[revTPSS] CCr4N3 in #65 (remark: not the ground state): magnetization M = 0.95 μB/atom
[SCAN] BaSrPt2AsP in P3m1, 1 + 1 superlattice: density of electronic states g(E) within roughly 0.4 eV on either side of the Fermi level = 0.505 states/eV per atom